DFT results

With r2SCAN+rVV10 and r2SCAN, we obtain for orthorhombic Ga2Te3 (gallium(III) telluride) (No. 44) a strongest IR peak position of 171 cm⁻¹, an integrated molar absorption coefficient of the strongest IR band of 284 km/mol, a ΣI_IR of 823 km/mol and a maximum polar-mode LO frequency ωLO of 241 cm⁻¹.

Calculations on rhombohedral Ca3SiO5 (R3m) with r2SCAN yield a highest longitudinal piezoelectric constant e of 0.70 C/m2, a largest longitudinal piezoelectric charge coefficient of 5.6 pC/N, a highest shear-mode piezoelectric charge coefficient of 7.4 pC/N, an abs(dh) of 1.1 pC/N, a largest longitudinal open-circuit electric field per unit uniaxial stress of 55.6 mV m/N and a maximum k_t² of 2.8 %.

Calculations on Ba2HfO4 (Pbam) with r2SCAN (remark: has imaginary modes) yield a maximum imaginary frequency in the phonon spectrum (given as negative) of -32 cm⁻¹ and a highest lattice vibrational frequency of 625 cm⁻¹.

Calculations on hexagonal YRh3B2 (No. 191) with r2SCAN yield a vibrational Helmholtz energy A_vib at 50 K of 46 meV atom⁻¹, a vibrational Helmholtz energy A_vib at 100 K of 43 meV atom⁻¹, a vibrational Helmholtz energy A_vib at 200 K of 28 meV atom⁻¹, a vibrational Helmholtz energy A_vib at 298 K of 3 meV atom⁻¹, a vibrational Helmholtz energy A_vib at 600 K of -111 meV atom⁻¹ and a vibrational Helmholtz energy A_vib at 1000 K of -321 meV atom⁻¹.